crystal & space group & functional & result \\
\hline
Cd2Hg3STe4 & #8 & PET-MAD-S 1.6 (machine-learned potential) & compression modulus 40 GPa \\
TaMoN & #129 & WC & DOS near EF (about ±0.4 eV) 0.280 states/eV per atom \\